harmonic transition-state theory on r²SCAN+rVV10//rev-vdW-DF2 predicts that the reaction SiH2I2* → SiHI2* + H* on Si-terminated tetragonal MoSi2(112) precovered with 12.1 O per nm² (1.24 nm² cell) (remark: the same calculation in rev-vdW-DF2 missed its lab check on clean surfaces' barriers; the layer has a lower arrangement that the search missed; the surface itself rearranges; may include a further rebuilding of the surface) has a log10 of the reactive sticking probability at 300 °C, assuming no blocking by the layer of -7.7.

harmonic transition-state theory on r²SCAN+rVV10//rev-vdW-DF2 predicts that the SiI2CH2CHCH2* → SiICH2CHCH2* + I* step on the Si-terminated PtSi(011) slab (axes b < a < c) (remark: the same calculation in rev-vdW-DF2 missed its lab check on barriers) has a log10 of the rate constant of the forward reaction in s⁻¹ at 200 °C of 10.9, a log10 of the rate constant of the forward reaction in s⁻¹ at 300 °C of 11.2, a log10 of the rate constant of the forward reaction in s⁻¹ at 400 °C of 11.4 and a log10 of the reverse rate coefficient in s⁻¹ per surface site at 300 °C, for unit coverages of the reacting species of 7.4.

harmonic transition-state theory on r²SCAN+rVV10//rev-vdW-DF2 predicts that Cu(P(CH3)3)* → Cu* + P(CH3)3* on Cu(111) (remark: the same calculation in rev-vdW-DF2 missed its lab check on barriers) has a log10 of the rate constant of the forward reaction in s⁻¹ at 200 °C of 5.8, a log10 of the rate constant of the forward reaction in s⁻¹ at 300 °C of 6.9, a log10 of the rate constant of the forward reaction in s⁻¹ at 400 °C of 7.7 and a log10 of the reverse rate coefficient in s⁻¹ per surface site at 300 °C, for unit coverages of the reacting species of 8.4.

PBEsol on HSE06 geometries gives C on O's site next to interstitial H in HfZrO4 (space group Pc) (polar orthorhombic phase, Hf and Zr in alternate (001) planes, charge 0, spin 1/2, on the O site with 2 Hf and 1 Zr at a mean 2.11 Å, about C1 symmetry, nucleus: C with 1 H at 1.10 Å, 2 Hf at 2.15 to 2.29 Å and 1 Zr at 2.30 Å, part of the defect and with the most spin) (remark: this charge is never the stable one) an A_iso(¹³C) of 38.9 MHz, a ¹³C anisotropic hyperfine parameter b (A∥ = a + 2b) of 56.3 MHz and a spin-up minus spin-down electron count in the atom's Voronoi cell of 0.597 electrons.

r²SCAN+rVV10 gives a ferroelectric o-phase (Pca21) Hf0.5Zr0.5O2 (111) layer between two grounded Ru (0001) contacts (6 cation planes thick, ordered alloy, hcp Ru strained to fit the film, abrupt single-domain model, polarization counted from cubic fluorite, with Al in place of all the outermost cations and 1/2 O removed for each outermost cation at its top interface) (remark: not checked against measurements; such voltages were far off in lab checks, mostly with the wrong sign) a (φ_n^top − φ_n^bottom)/e at zero displacement field of -0.01 V.

r²SCAN+rVV10 predicts that the etch step (*CH2)(*O)2SiF + HCl(g) → (*O)2SiClF + *CH3 (HCl breaking the Si-C back bond; CH2 in place of one of the site's O neighbours) on α-cristobalite SiO2(101) with 4.9 single silanols per nm² (1.63 nm² cell) has a product-state length of the new Si-Cl bond of 2.03 angstrom and a product-state length of the new C-H bond of 1.09 angstrom.

harmonic transition-state theory on optB88-vdW//rev-vdW-DF2 gives the reaction CH3F* → CH3* + F* on Mo/N-terminated β-Mo2N(001) (remark: the same calculation in rev-vdW-DF2 missed its lab check on barriers) a log10 of the rate constant of the forward reaction in s⁻¹ at 200 °C of 5.1, a log10 of the rate constant of the forward reaction in s⁻¹ at 300 °C of 6.2, a log10 of the rate constant of the forward reaction in s⁻¹ at 400 °C of 7.0, a log10 of the reverse rate coefficient in s⁻¹ per surface site at 300 °C, for unit coverages of the reacting species of -10.3 and a log10 γ at 300 °C, γ = reaction probability per gas-surface collision of -4.5.

r²SCAN+rVV10 gives a gain peak (mostly the Si-H stretch of SiH bonded to three Si) in the infrared difference spectrum (after less before, reacting groups only, field normal to the surface, 20 cm-1 line width) of the step SiHCl3(g) → SiCl3* + H* (at the two atoms of one dimer (bare Si and bare Si)) on clean Si(001)-2×1 (2.4 nm² cell) (remark: not checked against measurements; this method's intensities are noisy on Si and Ge, and weak ones by twofold or more; the product may have lower forms) an IR intensity increase ΔI per cell, as one line of the same peak height of 8.0 km/mol.